Al(C2H5)Cl(a) → Al(C2H5)(a) + Cl(a) on the Al-terminated (10-11) face of Ni2Al3 | rev-vdW-DF2 | Al-Cl distance in the transition state (breaking bond): 2.77 Å | magnitude of the transition state's imaginary frequency (rigid slab): 26 cm-1 | net Bader charge on the adsorbate in the transition state: -0.45 e | zero-point correction to the forward barrier: 0.00 eV
Cl-transfer step from adsorbed Al(CH3)Cl2 to the Rh(100) surface, Al(CH3)Cl2* → Al(CH3)Cl* + Cl* | rev-vdW-DF2 | Al-Cl distance in the transition state (breaking bond): 2.64 Å | magnitude of the transition state's imaginary frequency (rigid slab): 78 cm-1 | net Bader charge on the adsorbate in the transition state: 0.25 e | zero-point correction to the forward barrier: -0.01 eV